Relaxed structures from a DFT study of interstitial Al at the 1/2⟨110⟩ 60° dislocation in Al (Fm-3m)

They can include metastable forms and reference structures, such as a clean host or a free molecule. Learned potentials proposed many of the starting structures, and made any amorphous part.

The defect in the perfect supercell (Al244), relaxed in PBEsol with the first 30 atoms held:
244
Lattice="22.1298 0 1.4196 12.2943 20.8642 1.4196 0 0 8.5178" pbc="T T T"
Al 7.377 6.955 1.42
Al 8.196 4.637 2.839
Al 9.836 6.955 2.839
Al 6.557 9.273 2.839
Al 26.228 9.273 2.839
Al 18.032 11.591 2.839
Al 22.949 11.591 2.839
Al 19.671 13.91 2.839
Al 7.377 6.955 4.259
Al 20.491 11.591 4.259
Al 22.13 13.91 4.259
Al 8.196 4.637 5.679
Al 9.836 6.955 5.679
Al 6.557 9.273 5.679
Al 26.228 9.273 5.679
Al 18.032 11.591 5.679
Al 22.949 11.591 5.679
Al 19.671 13.91 5.679
Al 7.377 6.955 7.098
Al 20.491 11.591 7.098
Al 22.13 13.91 7.098
Al 8.196 4.637 8.518
Al 9.836 6.955 8.518
Al 6.557 9.273 8.518
Al 26.228 9.273 8.518
Al 18.032 11.591 8.518
Al 22.949 11.591 8.518
Al 19.671 13.91 8.518
Al 20.491 11.591 9.937
Al 22.13 13.91 9.937
Al 12.26 0 1.42
Al 4.129 2.327 1.423
Al 9.013 2.32 1.417
Al 13.902 2.328 1.417
Al 5.751 4.641 1.422
Al 10.647 4.642 1.415
Al 15.556 4.654 1.423
Al 12.288 6.957 1.418
Al 17.198 6.983 1.417
Al 9.014 9.263 1.42
Al 13.932 9.269 1.418
Al 10.657 11.568 1.421
Al 15.576 11.585 1.419
Al 12.305 13.878 1.423
Al 13.952 16.2 1.42
Al 18.657 2.548 1.542
Al 12.6 20.749 1.554
Al 9.816 0 2.834
Al 14.73 -0.001 2.816
Al 1.662 2.329 2.822
Al 6.575 2.319 2.839
Al 11.453 2.327 2.834
Al 21.305 2.305 2.781
Al 3.292 4.647 2.838
Al 13.095 4.651 2.835
Al 22.961 4.65 2.834
Al 4.923 6.957 2.838
Al 14.74 6.968 2.838
Al 19.667 6.986 2.84
Al 24.597 6.965 2.839
Al 11.474 9.264 2.839
Al 16.387 9.28 2.841
Al 21.308 9.29 2.844
Al 8.198 11.571 2.844
Al 13.122 11.568 2.836
Al 27.86 11.572 2.843
Al 14.768 13.889 2.835
Al 24.573 13.897 2.844
Al 29.498 13.863 2.85
Al 11.48 16.208 2.819
Al 16.41 16.213 2.839
Al 21.306 16.22 2.84
Al 18.051 18.534 2.84
Al 22.929 18.54 2.84
Al 32.747 18.594 2.755
Al 29.553 20.841 2.754
Al 19.678 20.86 2.841
Al 16.317 2.32 2.86
Al 17.988 4.743 2.894
Al 9.844 13.867 2.855
Al 31.17 16.131 2.881
Al 26.187 16.203 2.85
Al 13.143 18.47 2.865
Al 27.765 18.537 2.882
Al 14.881 20.858 2.903
Al 12.241 0.003 4.237
Al 17.147 0.002 4.215
Al 4.137 2.319 4.244
Al 20.496 4.655 4.242
Al 12.313 13.863 4.24
Al 9.014 2.32 4.258
Al 13.886 2.336 4.255
Al 18.827 2.365 4.298
Al 5.75 4.639 4.255
Al 10.646 4.641 4.258
Al 15.539 4.668 4.258
Al 12.288 6.956 4.258
Al 17.191 6.992 4.277
Al 22.135 6.969 4.257
Al 9.014 9.261 4.26
Al 13.93 9.27 4.261
Al 18.846 9.29 4.257
Al 23.769 9.277 4.258
Al 10.658 11.564 4.261
Al 15.575 11.586 4.257
Al 25.402 11.584 4.262
Al 17.219 13.901 4.26
Al 27.032 13.89 4.264
Al 13.965 16.187 4.26
Al 18.855 16.219 4.26
Al 23.753 16.221 4.264
Al 28.668 16.2 4.259
Al 15.616 18.521 4.264
Al 20.488 18.539 4.26
Al 25.366 18.54 4.275
Al 30.292 18.5 4.309
Al 12.356 20.854 4.301
Al 17.261 20.856 4.281
Al 31.904 20.781 4.391
Al 19.729 0.074 5.549
Al 14.622 -0.001 5.615
Al 1.737 2.32 5.636
Al 21.341 2.357 5.629
Al 11.515 16.112 5.623
Al 32.808 18.489 5.637
Al 9.824 -0.001 5.677
Al 6.572 2.319 5.679
Al 11.45 2.326 5.678
Al 16.359 2.384 5.652
Al 13.092 4.644 5.679
Al 18.022 4.646 5.698
Al 3.317 4.655 5.669
Al 22.965 4.657 5.681
Al 4.933 6.961 5.675
Al 14.738 6.966 5.683
Al 19.659 6.989 5.663
Al 24.601 6.967 5.675
Al 11.474 9.264 5.68
Al 16.383 9.288 5.682
Al 21.307 9.286 5.674
Al 8.197 11.567 5.675
Al 13.118 11.575 5.677
Al 27.863 11.581 5.68
Al 9.836 13.87 5.677
Al 14.765 13.887 5.68
Al 24.582 13.905 5.681
Al 29.497 13.887 5.681
Al 16.408 16.206 5.683
Al 21.302 16.222 5.68
Al 26.211 16.211 5.681
Al 31.137 16.202 5.696
Al 13.186 18.535 5.657
Al 18.048 18.532 5.684
Al 22.926 18.54 5.679
Al 27.841 18.529 5.697
Al 14.773 20.857 5.702
Al 19.686 20.86 5.684
Al 16.904 0.104 6.964
Al 10.846 18.307 6.974
Al 12.254 0.001 7.097
Al 4.132 2.323 7.098
Al 9.014 2.32 7.098
Al 13.905 2.323 7.091
Al 5.748 4.641 7.099
Al 10.645 4.641 7.097
Al 15.551 4.655 7.098
Al 20.463 4.725 7.056
Al 12.289 6.955 7.1
Al 17.2 6.977 7.095
Al 22.135 6.994 7.088
Al 9.015 9.263 7.099
Al 13.929 9.271 7.099
Al 18.847 9.287 7.097
Al 23.769 9.286 7.094
Al 10.656 11.571 7.096
Al 15.573 11.587 7.1
Al 25.404 11.586 7.098
Al 12.307 13.873 7.1
Al 17.219 13.899 7.099
Al 27.036 13.893 7.099
Al 13.947 16.201 7.096
Al 18.854 16.219 7.103
Al 23.752 16.22 7.097
Al 28.671 16.206 7.105
Al 15.6 18.528 7.101
Al 20.489 18.539 7.102
Al 25.373 18.531 7.095
Al 17.241 20.858 7.098
Al 22.085 0.012 7.18
Al 18.883 2.264 7.178
Al 30.33 18.553 7.16
Al 21.568 2.682 8.346
Al 9.822 -0.001 8.517
Al 1.702 2.342 8.515
Al 6.569 2.319 8.52
Al 11.458 2.324 8.514
Al 16.348 2.342 8.517
Al 13.098 4.644 8.516
Al 3.313 4.655 8.525
Al 18.012 4.687 8.502
Al 23.064 4.796 8.524
Al 4.933 6.962 8.523
Al 14.744 6.961 8.518
Al 19.665 6.987 8.515
Al 24.63 7.01 8.516
Al 11.473 9.264 8.518
Al 16.388 9.282 8.517
Al 21.308 9.286 8.518
Al 8.196 11.572 8.517
Al 13.117 11.575 8.519
Al 27.86 11.572 8.515
Al 9.839 13.868 8.521
Al 14.762 13.894 8.518
Al 24.573 13.897 8.515
Al 29.497 13.864 8.512
Al 11.49 16.169 8.534
Al 16.405 16.212 8.52
Al 21.305 16.222 8.52
Al 26.19 16.203 8.511
Al 31.138 16.155 8.52
Al 13.154 18.512 8.52
Al 18.043 18.536 8.522
Al 22.933 18.541 8.516
Al 27.797 18.514 8.521
Al 14.818 20.861 8.504
Al 19.68 20.86 8.519
Al 20.25 0.783 9.202
Al 31.383 20.071 9.256
Al 20.495 4.698 9.936
Al 22.135 6.991 9.944
Al 18.848 9.285 9.939
Al 23.767 9.281 9.942
Al 25.394 11.571 9.938
Al 27 13.843 9.939
Al 17.218 13.902 9.936
Al 28.567 16.059 9.932
Al 18.856 16.22 9.939
Al 23.756 16.22 9.938
Al 15.597 18.534 9.945
Al 20.488 18.539 9.938
Al 25.369 18.536 9.938
Al 17.248 20.857 9.938
Al 26.98 20.859 9.952
Al 30.063 18.172 10.108

The defect in the perfect supercell (Al244), relaxed in PBEsol with the first 39 atoms held:
244
Lattice="22.1298 0 1.4196 12.2943 20.8642 1.4196 0 0 8.5178" pbc="T T T"
Al 7.377 6.955 1.42
Al 9.016 9.273 1.42
Al 8.196 4.637 2.839
Al 9.836 6.955 2.839
Al 6.557 9.273 2.839
Al 11.475 9.273 2.839
Al 26.228 9.273 2.839
Al 18.032 11.591 2.839
Al 22.949 11.591 2.839
Al 19.671 13.91 2.839
Al 21.31 16.228 2.839
Al 7.377 6.955 4.259
Al 9.016 9.273 4.259
Al 20.491 11.591 4.259
Al 22.13 13.91 4.259
Al 8.196 4.637 5.679
Al 9.836 6.955 5.679
Al 6.557 9.273 5.679
Al 11.475 9.273 5.679
Al 26.228 9.273 5.679
Al 18.032 11.591 5.679
Al 22.949 11.591 5.679
Al 19.671 13.91 5.679
Al 21.31 16.228 5.679
Al 7.377 6.955 7.098
Al 9.016 9.273 7.098
Al 20.491 11.591 7.098
Al 22.13 13.91 7.098
Al 8.196 4.637 8.518
Al 9.836 6.955 8.518
Al 6.557 9.273 8.518
Al 11.475 9.273 8.518
Al 26.228 9.273 8.518
Al 18.032 11.591 8.518
Al 22.949 11.591 8.518
Al 19.671 13.91 8.518
Al 21.31 16.228 8.518
Al 20.491 11.591 9.937
Al 22.13 13.91 9.937
Al 0.287 0.093 0.184
Al 7.397 -0.001 1.414
Al 12.247 0.003 1.419
Al 4.132 2.337 1.421
Al 9.015 2.325 1.417
Al 13.912 2.331 1.417
Al 5.747 4.647 1.42
Al 10.646 4.647 1.418
Al 15.558 4.651 1.417
Al 12.285 6.96 1.417
Al 17.196 6.997 1.42
Al 13.935 9.27 1.417
Al 10.656 11.576 1.419
Al 15.573 11.595 1.417
Al 12.31 13.867 1.42
Al 13.95 16.213 1.419
Al 18.848 2.609 1.595
Al 19.672 0 2.696
Al 5.001 -0.001 2.84
Al 9.815 0.001 2.834
Al 1.669 2.312 2.841
Al 6.575 2.328 2.84
Al 11.454 2.329 2.836
Al 3.291 4.646 2.84
Al 13.095 4.652 2.833
Al 22.963 4.654 2.848
Al 4.923 6.961 2.84
Al 14.74 6.966 2.836
Al 19.678 6.992 2.84
Al 24.595 6.965 2.841
Al 16.384 9.298 2.834
Al 21.316 9.285 2.839
Al 8.19 11.579 2.838
Al 13.122 11.567 2.835
Al 27.86 11.58 2.84
Al 9.829 13.873 2.839
Al 14.768 13.896 2.836
Al 24.582 13.898 2.839
Al 29.487 13.883 2.837
Al 16.412 16.212 2.834
Al 26.207 16.199 2.837
Al 31.105 16.159 2.831
Al 18.051 18.537 2.837
Al 22.936 18.541 2.838
Al 27.812 18.483 2.83
Al 14.614 0.005 2.883
Al 16.347 2.349 2.861
Al 21.336 2.348 2.85
Al 17.986 4.757 2.883
Al 11.521 16.104 2.883
Al 13.159 18.515 2.863
Al 14.89 20.859 2.886
Al 32.789 18.253 3.016
Al 29.218 20.771 3.02
Al 7.397 -0.001 4.264
Al 12.211 0.001 4.258
Al 17.237 0.006 4.258
Al 4.134 2.336 4.259
Al 9.012 2.326 4.26
Al 13.89 2.343 4.258
Al 18.855 2.293 4.259
Al 5.747 4.648 4.26
Al 10.648 4.643 4.259
Al 15.538 4.67 4.259
Al 20.476 4.661 4.26
Al 12.287 6.961 4.259
Al 17.186 7.032 4.258
Al 22.134 6.97 4.259
Al 13.93 9.273 4.258
Al 18.853 9.293 4.259
Al 23.774 9.28 4.26
Al 10.653 11.571 4.259
Al 15.577 11.591 4.26
Al 25.407 11.589 4.26
Al 12.321 13.831 4.26
Al 17.22 13.903 4.259
Al 27.041 13.897 4.259
Al 13.969 16.194 4.259
Al 18.859 16.221 4.259
Al 23.759 16.216 4.258
Al 28.673 16.21 4.265
Al 15.616 18.521 4.26
Al 20.494 18.539 4.258
Al 25.372 18.527 4.259
Al 30.301 18.516 4.268
Al 0.288 0.094 5.497
Al 14.616 0.005 5.632
Al 17.986 4.759 5.636
Al 11.521 16.107 5.635
Al 14.892 20.859 5.635
Al 9.815 0.001 5.684
Al 6.57 2.323 5.68
Al 11.455 2.328 5.681
Al 16.347 2.349 5.655
Al 21.335 2.348 5.67
Al 1.694 2.381 5.688
Al 3.299 4.665 5.681
Al 13.095 4.652 5.684
Al 22.963 4.654 5.673
Al 4.925 6.965 5.679
Al 14.739 6.968 5.682
Al 19.677 6.991 5.68
Al 24.595 6.966 5.678
Al 16.384 9.297 5.683
Al 21.317 9.284 5.68
Al 8.19 11.579 5.679
Al 13.123 11.566 5.684
Al 27.862 11.583 5.677
Al 9.829 13.873 5.678
Al 14.767 13.897 5.682
Al 24.584 13.902 5.678
Al 29.502 13.894 5.679
Al 16.411 16.212 5.685
Al 26.215 16.217 5.678
Al 31.16 16.203 5.678
Al 13.159 18.515 5.658
Al 18.052 18.535 5.682
Al 22.931 18.536 5.678
Al 27.836 18.552 5.677
Al 32.781 18.571 5.679
Al 34.398 20.858 5.68
Al 19.669 0 5.822
Al 18.846 2.609 6.923
Al 2.557 0.005 7.099
Al 7.389 0 7.1
Al 12.248 0.002 7.096
Al 4.131 2.331 7.1
Al 9.016 2.323 7.099
Al 13.911 2.331 7.098
Al 5.749 4.647 7.099
Al 10.646 4.648 7.1
Al 15.557 4.65 7.099
Al 20.531 4.704 7.107
Al 12.284 6.961 7.099
Al 17.196 6.997 7.098
Al 22.149 6.981 7.101
Al 13.933 9.269 7.101
Al 18.851 9.288 7.099
Al 23.776 9.283 7.098
Al 10.657 11.575 7.099
Al 15.572 11.594 7.101
Al 25.407 11.589 7.096
Al 12.31 13.867 7.099
Al 17.222 13.903 7.101
Al 27.04 13.898 7.096
Al 13.949 16.213 7.101
Al 18.861 16.218 7.1
Al 23.759 16.217 7.098
Al 28.673 16.209 7.09
Al 15.596 18.532 7.101
Al 20.491 18.54 7.101
Al 25.374 18.527 7.097
Al 30.3 18.516 7.087
Al 17.259 20.861 7.099
Al 32.787 18.255 8.341
Al 29.22 20.772 8.334
Al 4.964 -0.002 8.52
Al 9.823 0 8.516
Al 18.696 0.675 8.518
Al 21.252 2.229 8.519
Al 6.57 2.323 8.518
Al 11.461 2.329 8.517
Al 16.403 2.31 8.516
Al 1.693 2.381 8.512
Al 13.102 4.646 8.517
Al 22.948 4.634 8.519
Al 3.298 4.664 8.519
Al 18.007 4.725 8.518
Al 4.924 6.964 8.518
Al 14.744 6.963 8.517
Al 19.675 6.988 8.519
Al 24.595 6.963 8.519
Al 16.386 9.291 8.518
Al 21.316 9.287 8.519
Al 8.191 11.577 8.517
Al 13.12 11.573 8.518
Al 27.86 11.581 8.517
Al 9.832 13.876 8.517
Al 14.763 13.901 8.519
Al 24.582 13.899 8.517
Al 29.487 13.882 8.517
Al 11.499 16.14 8.518
Al 16.406 16.218 8.519
Al 26.208 16.2 8.517
Al 31.104 16.16 8.525
Al 18.046 18.536 8.519
Al 22.936 18.542 8.518
Al 27.813 18.484 8.524
Al 13.105 18.552 8.52
Al 20.532 4.704 9.93
Al 22.149 6.982 9.938
Al 18.849 9.289 9.937
Al 23.776 9.283 9.938
Al 25.408 11.59 9.937
Al 17.223 13.903 9.937
Al 27.041 13.901 9.936
Al 18.861 16.216 9.936
Al 23.757 16.217 9.937
Al 28.687 16.23 9.936
Al 15.596 18.533 9.937
Al 20.491 18.542 9.937
Al 25.375 18.533 9.935
Al 30.384 18.636 9.937
Al 32.943 20.186 9.938
Al 26.948 20.859 9.937
